Simulation summary

According to r2SCAN, Y3Pd4 [R-3] (+4.5% uniaxial strain along [0001]) has a lattice constant a of 13.01 Å, a lattice constant c of 5.991 Å, a density of 7.860 g/cm³, a mean distance to the nearest neighbour of 2.850 Å, a shortest distance from Y to its first shell of neighbours of 2.837 Å and a longest distance from Y to its first shell of neighbours of 3.463 Å.